When copper at the Σ5 [001](210) symmetrical tilt grain boundary in fcc rhodium (substitutional (Rh replaced), solute loading 6.19 atoms per nm²) is calculated with LAK + Landauer transport (remark: the same calculation in r2SCAN missed its lab check on pure metals' clean boundaries; may not be converged), the impurity-induced excess boundary resistance (resistance × area) is 0.246 fΩ m², the resistance-area product is 0.548 fΩ m², the electron reflection coefficient R (mean) is 56.5 % and the Landauer conductance per unit area is 1.032 ×10¹⁵ S/m².